Calculated properties

amorphous oxide of In and Ga in the atomic ratio 2:1, O atom (bonded to 2 In and 1 Ga at 1.83 to 2.26 Å), quenched structure 7, no defects by DFT (r2SCAN) (remark: such values missed their lab check; a learned potential made the glass) -> quadrupole coupling C_Q of ¹⁷O 4.05 MHz, field-gradient asymmetry η 0.73
amorphous oxide of In and Zn in the atomic ratio 2:1, O atom (bonded to 3 In and 1 Zn; 2.96 Å from the defect) at interstitial H (charge -1; as H on metal; nearest metals In at 1.7 Å, Zn at 1.8 Å, In at 2.1 Å, In at 3.3 Å and In at 3.4 Å) by HSE06 on r2SCAN geometries (remark: such values missed their lab check; a learned potential made the glass; usually not the lowest form at this charge) -> quadrupole coupling C_Q of ¹⁷O -1.13 MHz
amorphous In-Ga-Zn oxide (In:Ga:Zn = 3:1:2), O atom (bonded to 2 In and 2 Zn; to 1 In and 3 Zn without the defect; 2.92 Å from the defect) at interstitial H (charge -1; as a hydroxyl; nearest metals In at 2.5 Å, In at 2.6 Å, Zn at 2.6 Å, Zn at 2.7 Å and Zn at 2.7 Å) by DFT (r2SCAN) (remark: such values missed their lab check; a learned potential made the glass; metals trap two of the electrons, and in HSE06 such forms are almost never as stable as charge +1; includes a lasting rearrangement of the glass) -> quadrupole coupling C_Q of ¹⁷O -3.79 MHz, field-gradient asymmetry η 0.62
amorphous In-Zn oxide (In:Zn = 5:1), O atom (bonded to 3 In and 1 Zn at 2.03 to 2.39 Å), defect-free, quenched sample 4 by DFT (r2SCAN) (remark: such values missed their lab check; a learned potential made the glass) -> quadrupole coupling C_Q of ¹⁷O 4.52 MHz, field-gradient asymmetry η 0.13
amorphous In-Ga-Zn oxide (In:Ga:Zn = 2:1:1), O atom (bonded to 3 In and 1 Zn; 2.33 Å from the defect) at an O vacancy (charge +2; the missing O was bonded to 3 In and 1 Ga; nearest metals In at 2.2 Å, In at 2.3 Å, Ga at 2.4 Å, In at 2.5 Å and In at 3.3 Å) by LAK on r2SCAN geometries (remark: such values missed their lab check; a learned potential made the glass) -> quadrupole coupling C_Q of ¹⁷O -2.92 MHz
Ga2O3 (amorphous), O atom (bonded to 3 Ga at 1.86 to 1.93 Å) (the lower in coupling of 2 such), quenched structure 6, no defects by DFT (r2SCAN) (remark: such values missed their lab check; a learned potential made the glass) -> quadrupole coupling C_Q of ¹⁷O 5.44 MHz, field-gradient asymmetry η 0.29
In2O3 (amorphous), O atom (bonded to 4 In; 2.85 Å from the defect) at an O vacancy holding one H (charge +1; as H on metal; the missing O was bonded to 4 In; nearest metals In at 2.0 Å, In at 2.4 Å, In at 2.5 Å, In at 2.6 Å and In at 3.4 Å) by DFT (r2SCAN) (remark: such values missed their lab check; a learned potential made the glass) -> quadrupole coupling C_Q of ¹⁷O -1.67 MHz, field-gradient asymmetry η 0.39
amorphous oxide with a metal composition of In:Ga:Zn = 1:2:1, O atom (bonded to 2 In and 1 Ga at 1.84 to 2.13 Å), quenched structure 6, no defects by HSE06 on r2SCAN geometries (remark: such values missed their lab check; a learned potential made the glass) -> quadrupole coupling C_Q of ¹⁷O 6.14 MHz
amorphous oxide with a metal composition of In:Ga:Zn = 10:1:1, O atom (bonded to 2 In and 1 Ga; 3.54 Å from the defect) at interstitial H (charge -1; as a hydroxyl; nearest metals In at 2.6 Å, In at 2.6 Å, In at 2.7 Å, In at 2.8 Å and In at 3.1 Å) by LAK on r2SCAN geometries (remark: such values missed their lab check; a learned potential made the glass; it may ionize in a larger cell; metals trap two of the electrons, and in HSE06 such forms are almost never as stable as charge +1) -> quadrupole coupling C_Q of ¹⁷O 3.06 MHz
amorphous oxide of In and Ga in the atomic ratio 1:5, O atom (bonded to 3 Ga at 1.86 to 1.88 Å) (the highest in coupling of 3 such), quenched structure 4, no defects by HSE06 on r2SCAN geometries (remark: such values missed their lab check; a learned potential made the glass) -> quadrupole coupling C_Q of ¹⁷O 6.84 MHz
amorphous oxide of In and Zn in the atomic ratio 1:2, O atom (bonded to 1 In and 3 Zn; 3.04 Å from the defect) at interstitial H (charge +1; as a hydroxyl; nearest metals Zn at 2.2 Å, In at 2.5 Å, In at 2.7 Å, Zn at 2.8 Å and Zn at 2.9 Å) by HSE06 on r2SCAN geometries (remark: such values missed their lab check; a learned potential made the glass) -> quadrupole coupling C_Q of ¹⁷O -2.42 MHz
amorphous oxide with a metal composition of In:Ga:Zn = 5:1:3, O atom (bonded to 1 In and 3 Zn; to 1 In and 2 Zn without the defect; 2.19 Å from the defect) at an O vacancy (charge +2; the missing O was bonded to 2 In and 2 Zn; nearest metals In at 2.1 Å, Zn at 2.4 Å, In at 2.6 Å, Zn at 2.8 Å and Zn at 2.8 Å) by LAK on r2SCAN geometries (remark: such values missed their lab check; a learned potential made the glass; includes a lasting rearrangement of the glass) -> quadrupole coupling C_Q of ¹⁷O -0.85 MHz
amorphous oxide of Ga and Zn in the atomic ratio 1:5, O atom (bonded to 4 Zn; 2.66 Å from the defect) at an O vacancy with one H 2.1 Å away (charge -1; as H on metal; the missing O was bonded to 1 Ga and 2 Zn; the metals nearest to the vacant site are Ga at 1.4 Å, Zn at 1.7 Å, Zn at 1.7 Å, Zn at 2.9 Å and Ga at 3.2 Å) by LAK on r2SCAN geometries (remark: such values missed their lab check; a learned potential made the glass; metals trap two of the electrons, and in HSE06 such forms are almost never as stable as charge +1) -> quadrupole coupling C_Q of ¹⁷O -1.87 MHz
amorphous oxide of Ga and Zn in the atomic ratio 5:1, O atom (bonded to 3 Ga; 3.19 Å from the defect) at interstitial H (charge +1; as a hydroxyl; nearest metals Ga at 2.4 Å, Ga at 2.4 Å, Ga at 2.4 Å, Ga at 2.5 Å and Ga at 2.9 Å) by HSE06 on r2SCAN geometries (remark: such values missed their lab check; a learned potential made the glass) -> quadrupole coupling C_Q of ¹⁷O 6.20 MHz
amorphous In-Ga-Zn oxide (In:Ga:Zn = 2:3:1), O atom (bonded to 1 Ga and 3 Zn; 3.07 Å from the defect) at interstitial H (charge -1; as H on metal; nearest metals Zn at 1.7 Å, Zn at 2.0 Å, In at 2.4 Å, In at 2.8 Å and Ga at 3.6 Å) by DFT (r2SCAN) (remark: such values missed their lab check; a learned potential made the glass; usually not the lowest form at this charge; includes a lasting rearrangement of the glass) -> quadrupole coupling C_Q of ¹⁷O -2.01 MHz, field-gradient asymmetry η 0.63
amorphous oxide with a metal composition of In:Ga:Zn = 2:1:2, O atom (bonded to 2 In and 2 Zn; 3.37 Å from the defect) at an O vacancy holding one H (charge +1; as H on metal; the missing O was bonded to 1 Ga and 3 Zn; nearest metals Zn at 2.0 Å, Zn at 2.2 Å, Ga at 2.3 Å, Zn at 2.7 Å and Zn at 3.3 Å) by LAK on r2SCAN geometries (remark: such values missed their lab check; a learned potential made the glass) -> quadrupole coupling C_Q of ¹⁷O -1.13 MHz
amorphous oxide with a metal composition of In:Ga:Zn = 4:2:3, O atom (bonded to 2 In, 1 Ga and 1 Zn; 3.02 Å from the defect) at an O vacancy holding one H (charge -1; as H on metal; the missing O was bonded to 1 In, 1 Ga and 1 Zn; nearest metals Ga at 1.8 Å, Zn at 2.5 Å, In at 2.6 Å, Zn at 3.0 Å and In at 3.5 Å) by LAK on r2SCAN geometries (remark: such values missed their lab check; a learned potential made the glass; it may ionize in a larger cell; metals trap two of the electrons, and in HSE06 such forms are almost never as stable as charge +1) -> quadrupole coupling C_Q of ¹⁷O 2.64 MHz
amorphous oxide with a metal composition of In:Ga:Zn = 2:1:3, O atom (bonded to 4 Zn; 3.04 Å from the defect) at an O vacancy holding one H (charge +1; as H on metal; the missing O was bonded to 2 In and 2 Zn; nearest metals Zn at 2.0 Å, In at 2.3 Å, In at 2.3 Å, Zn at 3.0 Å and Zn at 3.1 Å) by LAK on r2SCAN geometries (remark: such values missed their lab check; a learned potential made the glass) -> quadrupole coupling C_Q of ¹⁷O -2.78 MHz
amorphous Ga-Zn oxide (Ga:Zn = 1:1), O atom (bonded to 3 Ga and 1 Zn at 1.85 to 2.25 Å), defect-free, quenched sample 4 by HSE06 on r2SCAN geometries (remark: such values missed their lab check; a learned potential made the glass) -> quadrupole coupling C_Q of ¹⁷O 3.85 MHz
amorphous oxide of In and Ga in the atomic ratio 1:1, O atom (bonded to 2 In and 2 Ga; to 1 In and 2 Ga without the defect; 2.59 Å from the defect) at interstitial H (charge -1; as H on metal; nearest metals Ga at 1.6 Å, In at 2.0 Å, Ga at 2.7 Å, In at 2.7 Å and Ga at 3.3 Å) by LAK on r2SCAN geometries (remark: such values missed their lab check; a learned potential made the glass; usually not the lowest form at this charge) -> quadrupole coupling C_Q of ¹⁷O -1.93 MHz
amorphous oxide with a metal composition of In:Ga:Zn = 3:1:1, O atom (bonded to 1 In and 2 Ga at 1.86 to 2.05 Å), quenched structure 7, no defects by DFT (r2SCAN) (remark: such values missed their lab check; a learned potential made the glass) -> quadrupole coupling C_Q of ¹⁷O 6.06 MHz, field-gradient asymmetry η 0.47
amorphous Ga-Zn oxide (Ga:Zn = 2:1), O atom (bonded to 2 Ga and 1 Zn; 3.56 Å from the defect) at interstitial H (charge +1; as a hydroxyl; nearest metals Ga at 2.3 Å, Ga at 2.4 Å, Ga at 2.6 Å, Ga at 3.3 Å and Ga at 3.3 Å) by DFT (r2SCAN) (remark: such values missed their lab check; a learned potential made the glass) -> quadrupole coupling C_Q of ¹⁷O 4.12 MHz, field-gradient asymmetry η 0.08
amorphous In-Ga-Zn oxide (In:Ga:Zn = 1:4:1), O atom (bonded to 2 In, 1 Ga and 1 Zn; 3.23 Å from the defect) at interstitial H (charge -1; as a hydroxyl; nearest metals Ga at 2.2 Å, Ga at 2.7 Å, Ga at 2.7 Å, Ga at 2.8 Å and In at 3.0 Å) by DFT (r2SCAN) (remark: such values missed their lab check; a learned potential made the glass; metals trap two of the electrons, and in HSE06 such forms are almost never as stable as charge +1; includes a lasting rearrangement of the glass) -> quadrupole coupling C_Q of ¹⁷O -2.95 MHz, field-gradient asymmetry η 0.43
amorphous oxide of In and Zn in the atomic ratio 1:5, O atom (bonded to 4 Zn at 1.97 to 2.04 Å), quenched structure 4, no defects by HSE06 on r2SCAN geometries (remark: such values missed their lab check; a learned potential made the glass) -> quadrupole coupling C_Q of ¹⁷O 3.41 MHz
amorphous oxide with a metal composition of In:Ga:Zn = 1:3:2, O atom (bonded to 1 Ga and 2 Zn; 2.89 Å from the defect) at interstitial H (charge +1; as a hydroxyl; nearest metals Zn at 2.3 Å, Ga at 2.3 Å, Zn at 2.8 Å, Ga at 2.9 Å and Ga at 3.0 Å) by LAK on r2SCAN geometries (remark: such values missed their lab check; a learned potential made the glass; includes a lasting rearrangement of the glass) -> quadrupole coupling C_Q of ¹⁷O -2.64 MHz
amorphous oxide with a metal composition of In:Ga:Zn = 5:1:6, O atom (bonded to 3 In and 1 Zn; 2.58 Å from the defect) at an O vacancy with one H 2.5 Å away (charge -1; as H on metal; the missing O was bonded to 3 In; the metals nearest to the vacant site are In at 1.9 Å, In at 2.2 Å, In at 2.4 Å, In at 2.5 Å and Ga at 3.6 Å) by LAK on r2SCAN geometries (remark: such values missed their lab check; a learned potential made the glass; it may ionize in a larger cell; metals trap two of the electrons, and in HSE06 such forms are almost never as stable as charge +1; includes a lasting rearrangement of the glass) -> quadrupole coupling C_Q of ¹⁷O -2.07 MHz
amorphous oxide with a metal composition of In:Ga:Zn = 3:2:1, O atom (bonded to 2 In and 1 Ga at 1.84 to 2.13 Å), quenched structure 3, no defects by HSE06 on r2SCAN geometries (remark: such values missed their lab check; a learned potential made the glass) -> quadrupole coupling C_Q of ¹⁷O 5.46 MHz
amorphous oxide of Ga and Zn in the atomic ratio 1:2, O atom (bonded to 2 Ga and 1 Zn; 2.76 Å from the defect) at interstitial H (charge -1; as a hydroxyl; nearest metals Zn at 2.4 Å, Ga at 2.6 Å, Zn at 2.6 Å, Ga at 2.6 Å and Zn at 3.0 Å) by LAK on r2SCAN geometries (remark: such values missed their lab check; a learned potential made the glass; metals trap two of the electrons, and in HSE06 such forms are almost never as stable as charge +1) -> quadrupole coupling C_Q of ¹⁷O 5.36 MHz
amorphous oxide of In and Ga in the atomic ratio 3:1, O atom (bonded to 4 In; 3.75 Å from the defect) at interstitial H (charge +1; as a hydroxyl; nearest metals In at 2.4 Å, In at 2.6 Å, Ga at 2.8 Å, In at 2.8 Å and In at 3.0 Å) by HSE06 on r2SCAN geometries (remark: such values missed their lab check; a learned potential made the glass; includes a lasting rearrangement of the glass) -> quadrupole coupling C_Q of ¹⁷O -1.48 MHz
amorphous oxide with a metal composition of In:Ga:Zn = 4:1:1, O atom (bonded to 4 In; 3.19 Å from the defect) at interstitial H (charge -1; as H on metal; nearest metals In at 1.8 Å, In at 3.1 Å, In at 3.4 Å, In at 3.5 Å and In at 3.5 Å) by HSE06 on r2SCAN geometries (remark: such values missed their lab check; a learned potential made the glass; usually not the lowest form at this charge; the sign means little, as η is near 1) -> quadrupole coupling C_Q of ¹⁷O -2.87 MHz
low-density a-InGaZnO4 model with ρ = 4.75 g·cm⁻³, O atom (bonded to 1 In, 1 Ga and 1 Zn; 2.74 Å from the defect) at an O vacancy holding two H (charge 0; as two H on metals; the missing O was bonded to 2 In, 1 Ga and 1 Zn; nearest metals In at 2.0 Å, Ga at 2.3 Å, Zn at 2.6 Å, In at 2.6 Å and Zn at 3.5 Å) by DFT (r2SCAN) (remark: such values missed their lab check; a learned potential made the glass; includes a lasting rearrangement of the glass) -> quadrupole coupling C_Q of ¹⁷O 5.32 MHz, field-gradient asymmetry η 0.02